Simulation summary

tetragonal TiV$_3$Rh$_4$ (space group I4/mmm, no. 139) by MACE-MPA-0 (machine-learned potential) => B$_0$ 202 GPa
tetragonal YTi$_2$Ir$_2$ (space group I4/mmm, no. 139), (100) facet, t$_{film}$ = 4.2 Å by MVS => density of electronic states g(E) within roughly 0.2 eV on either side of the Fermi level 1.140 states/eV per atom